Calculated properties

| Compound | Case | Functional | Remark | Result |
|---|---|---|---|---|
| V_O near the Al2O3/Al0.25Ga0.75N(0001) interface | 1.1 Å into the amorphous Al2O3 from interface 2, the N face, (000-1), of Al0.25Ga0.75N against Al2O3, at a site bonded to 3 Al | HISS | one site in one model; the glass itself may hold the carrier; the defect moves or rebonds away from this site; the same calculation in HSE06 missed its lab check | E(0/-1) − E_V, with E_V of Al0.25Ga0.75N 4.50 eV |
| V_N near the interfaces of Si3N4 on polar-terminated Al0.25Ga0.75N | 2.3 Å into the amorphous Si3N4 from interface 2, the N face, (000-1), of Al0.25Ga0.75N against Si3N4, at a site bonded to 3 Si | HSE06 | one site in one model; a metastable level; the defect moves or rebonds away from this site; a nearby site is lower; a lower state of another sort isn't counted; not converged with the cell's size; this method missed its lab check | E(+2/+1) − E_V, with E_V of Al0.25Ga0.75N 2.21 eV; (+2/+1) charge transition level below the CBM of Al0.25Ga0.75N 1.51 eV; thermodynamic transition level ε(+2/+1) relative to the valence band maximum of amorphous Si3N4 1.63 eV; thermodynamic transition level (+2/+1), energy below the conduction band minimum of amorphous Si3N4 2.81 eV |